Computed values

HSE12s predicts that the (10-10) surface of MgYAl (P-62m) (6.3 Å film) has a WF of 2.87 eV.

HSE06 predicts that the (101) surface of NbPd2Al3 (P4/mmm) (14.1 Å film) has a WF of 4.46 eV.

HSE06 predicts that the (101) surface of CuGa2Te4 (I-42m) (15.5 Å film) has a WF of 5.52 eV.

r2SCAN+SOC gives the (101) surface of Hf4CuGa (P4/mcc) (8.1 Å film) a WF of 3.73 eV.

HSE06 predicts that the (11-20) surface of ZrPdSn (P63/mmc) (9.3 Å film) has a WF of 4.45 eV.

r²SCAN gives the (010) surface of La2PdGe2 (C2/m) (4.4 Å film) a WF of 2.50 eV.

HISS predicts that the (110) surface of HfTiCu (P4/nmm) (4.3 Å film) has a WF of 4.24 eV.

r²SCAN gives the (100) surface of GdCu2Ge2 (I4/mmm) (6.0 Å film) a WF of 4.33 eV.

PBEsol gives the (010) surface of Ba2SrTaO6 (C2/m) (12.1 Å film) a WF of 5.29 eV.

BLYP gives the (010) surface of ScHf3Pt2 (Pmc2_1) (8.1 Å film) a WF of 3.36 eV.

mBEEF gives the (010) surface of La2AgSi (P2_1/m) (6.6 Å film) a WF of 2.86 eV.

HSE06 gives the (010) surface of Ti4W (P21/m) (6.9 Å film) a WF of 4.56 eV.

rMS-RPBEl predicts that the (001) surface of ScPd4As2 (P4_2/mnm) (10.0 Å film) has a WF of 4.39 eV.

HSE12 predicts that a film with its surfaces parallel to the (10-10) planes of SrPt2CuSi2 (about 11 Å thick (on the ordered crystal's own axes), with Pd for the outermost Pt) (remark: doubtful) has a WF of 4.33 eV.

WC gives a film with its surfaces parallel to the (10-11) planes of Ni2AuIn4 (about 7 Å thick (on the ordered crystal's own axes), with Bi for the outermost In) a WF of 4.08 eV.

optB88-vdW predicts that the (100) surface of SrPd2Sb2 (P4/nmm) (9.3 Å film) has a WF of 4.01 eV.